First-principles data

Within r2SCAN, ZrIrCu4 in F-43m is found to have a plasma frequency of 3.50 eV, a rms Fermi velocity of 2.72 ×10⁵ m/s and a resistivity times mean free path of 11.7 ×10⁻¹⁶ Ω m².